DFT results

With RPBE, we obtain for Ta diffusion along the Σ9 (114)[11̄0] symmetric tilt grain boundary in bcc Mo (remark: the same calculation in r2SCAN missed its lab check; may depend on the cell's width) an energy barrier for Ta interstitial or interstitialcy migration along [11̄0] of 1.89 eV.